DFT results

r2SCAN meta-GGA predicts that CoOs4Ir4Au (No. 164) has a surface energy weighted by Wulff facet area fractions of 1.39 J m-2, a fraction of the Wulff shape covered by the predominant {hkl} family of 65 %, a flatness of the Wulff construction of 3.5, a particle elongation (Gibbs–Wulff construction) of 1, an ECS sphericity of 0.68 and an energy of formation for a particle 5 nanometres in size of 0.264 eV atom⁻¹.

the study of adsorption in HSE06 (starting from r2SCAN+rVV10's structures) gives the (110) surface of zinc-blende InP (F-43m) a DFT-HSE06 adsorption energy of atomic oxygen of 1.11 eV, a DFT-HSE06 adsorption energy of atomic sulfur of 0.33 eV and an oxygen adsorption energy minus sulfur adsorption energy with the HSE06 hybrid functional of 0.77 eV.

r2SCAN meta-GGA gives a Ba8SnO6(100) slab (No. 139) (remark: on (100), C next to Ba, H to O) an E_FS(CH4 dissociation, adjacent fragments, r²SCAN) of 0.25 eV.

r2SCAN+rVV10 gives Ba3Zr2S7 (Cmcm) an E_form of -2.16 eV atom⁻¹.